We ran harmonic transition-state theory on RPBE//rev-vdW-DF2 on the surface reaction CH3CH2I_ads → CH2CH2I_ads + H_ads on Ru(0001) with 5.9 × 10¹⁴ cm⁻² of preadsorbed Cl (1.02 nm² cell) (remark: the barrier may be too high, as the path starts above the reactants' lowest state) and found that its log₁₀ of the forward rate constant kf (s⁻¹) at 200 °C is -4.5, its log₁₀ of the forward rate constant kf (s⁻¹) at 300 °C is -1.6, its log₁₀ of the forward rate constant kf (s⁻¹) at 400 °C is 0.4 and its log10(k_rev/s⁻¹) at 300 °C, per site at unit coverages is 8.8.